* α-cristobalite SiO2(101) surface with 2.4 trimethylsiloxy and 2.4 OH groups per nm², band of the symmetric Si-C stretch of CH3 bonded to Si (mixed with the motion of the slab's own bonds; 4 modes per cell), computational cell 1.6 nm² in area: rev-vdW-DF2 (remark: one of several forms of this termination) mean length of the stretching bonds 1.871 Å
* H-terminated Si(111) (one H per surface Si atom), band of the N-C stretch of CH2 bonded to C and N (mixed with the N-C stretch of CH3 bonded to N; skeletal bend at Hf bonded to three N and Si; 3 modes per cell) at the reacting site after the step Si-H* + Hf(NEtMe)4 → Si-Hf(NEtMe)3* + HNEtMe, computational cell 1.2 nm² in area: DFT-PBEsol (remark: the product may have lower forms) mean length of the stretching bonds 1.450 Å